Calculated properties

crystal, system, functional, remark, "log10 of the net turnover frequency in s⁻¹ at 250 °C, neglecting competing reactions", "log10 of the net turnover frequency in s⁻¹ at 400 °C, neglecting competing reactions", "log10 of the net turnover frequency in s⁻¹ at 550 °C, neglecting competing reactions"
amorphous SiO2 with 4.1 OH/nm², "reaction O-H* + MoOCl4 → O-MoOCl3* + HCl at a full inhibitor layer of trimethoxy(propyl)silane (bound by Si(nPr)(OMe)3 + H* → SiC5H13O2* + CH4O; 2.8 per nm²), less one molecule per cell,, 1.45 nm² cell, gas at 10 Pa", transition-state theory on HSE06-D3(BJ)//r²SCAN+rVV10, not checked against measurements; one patch of a glass that a learned potential made; the slab has a lower form; with estimated vibrations, 1.6, 1.0, 0.7